DFT results

ordered In0.5Ga0.5O(11-20) surface in R-3m, 7.5 Å thick by HSE06 → computed energy gap 0.00 eV
FeCoPd2 in I4/mmm, (100) surface, 7.5 Å film by LDA → computed energy gap 0.00 eV
Ca2 Ga1 Ir1 O6 in C2/m by rMS-RPBEl → computed energy gap 0.00 eV
C6 Mo2 Ti3 W1(100) surface in C2/m, 9.2 Å thick by HSE06 → computed energy gap 0.00 eV
Ni4 Rh5(101) surface in I4/mmm, 13.2 Å thick by HISS → computed energy gap 0.00 eV
Ga1 Ir5 Mo1 Rh1 in Pmmm by HSE06 → computed energy gap 0.00 eV
MgTa2Se2S2 in Pnnm by revPBE0 → computed energy gap 1.41 eV
Pt2AuGa2 in P4/mbm, (100) surface, 11.1 Å film by HSE06 → computed energy gap 0.00 eV
PtSbTe in P213 by PBEsol → computed energy gap 0.00 eV
Al1 P3 Si1 in Pnma by r2SCAN+D3(BJ) → computed energy gap 0.53 eV
Co1 Nb2 in I4/mcm by HISS+SOC → computed energy gap 0.00 eV
Al1 Co2 Cu2(001) surface in I4/mmm, 14.2 Å thick by HSE06 → computed energy gap 0.00 eV
Nb8Pt, (110) film, about 14 Å thick, with Ta for the outermost Nb by SOGGA → computed energy gap 0.00 eV
Ca2CdO3, (001) film, about 10 Å thick ({110} on the underlying cubic axes), with Mg for the outermost Ca by HSEsol → computed energy gap 2.32 eV
Ba1 Ir1 P1 in Cmce by HSE06 → computed energy gap 0.00 eV
Sc5Fe in C2/m, (100) surface, 20.4 Å film by HSE06 → computed energy gap 0.00 eV
Rh5Si3 in Pbam, (010) surface, 5.1 Å film by r2SCAN → computed energy gap 0.00 eV
Ag1 Ca2 Ga1 N1(010) surface in P2_1/m, 7.2 Å thick by HSE06 → computed energy gap 0.00 eV
Cu1 Ir2 Ta1 in I4/mmm by PBEsol → computed energy gap 0.00 eV
Ga1 I5 Na4(110) surface in C2/m, 8.6 Å thick by HSE06 → computed energy gap 3.85 eV
Ge3 La2 Mg6, (10-10) film, ~7 Å thick, indexed on the ordered crystal's axes, outermost Ge replaced by Si by HSE06 → computed energy gap 0.00 eV
IrPtNi3Al5 in P4mm, (110) surface, 4.1 Å film by HSEsol → computed energy gap 0.00 eV
Fe3Pt2Ni in P4/mmm by HISS → computed energy gap 0.00 eV
Ba1 Li1 Nb2 O6 in P4/mmm by MS0 → computed energy gap 0.00 eV